the aqueous cleavage of the In-O bond of In(OH)2(H2O)-OSn(OH)3 (a cluster model of an oxide of In, Ga, Zn or Sn, such as IGZO or ITO) by OH⁻, 3 further explicit waters, etchant at 1 mol/L, hydrolysis | ωB97M-V/SMD//B3LYP-D4 (remark: this method missed its lab check; includes the metal's uptake of water; the metal may hold too few waters; forms with a further bridge, which can be much lower, were left out) | electronic energy of the transition state relative to the separated reactants (In-O breaks and H transfer) -174.4 kJ/mol
combined H3PO4 and H3O⁺ cleavage of the Si-O bond of Si(CH3)3-OSi(OH)3, a cluster model of a silylated oxide or low-k film, in water, 3 extra explicit H2O, [preassociated etchant] = 1 M, direct route, no adduct | ωB97M-V/SMD//B3LYP-D4 (remark: this method missed its lab check) | electronic energy of the transition state relative to the separated reactants (Si-O forms, Si-O breaks and 2 H transfers) 23.0 kJ/mol
wet chemical oxidation of the Si-Ge bond in SiGe (cluster model Si(GeH3)3-GeH3) by aqueous H2SO5, extra explicit H2O: 3, etchant: 1 M and preassociated, oxidation: single-step | ωB97M-V/SMD//B3LYP-D4 (remark: this method missed its lab check; probably too high, as this functional overestimates saddles with a long O-O bond) | electronic energy of the transition state relative to the separated reactants (Si-O forms, Ge-O forms, Si-Ge breaks, O-O breaks and 2 H transfers) 92.7 kJ/mol
the aqueous oxidation of the Ge-H bond of GeH2(GeH3)-H (a cluster model of germanium) by H2O2 with F⁻, 3 further explicit waters, etchant at 1 mol/L, its parts already together, one-step oxidation | ωB97M-V/SMD//B3LYP-D4 (remark: this method missed its lab check; probably too high, as this functional overestimates saddles with a long O-O bond) | electronic energy of the transition state relative to the separated reactants (Ge-O forms, H-O forms, Ge-H breaks, O-O breaks and H transfer) 132.0 kJ/mol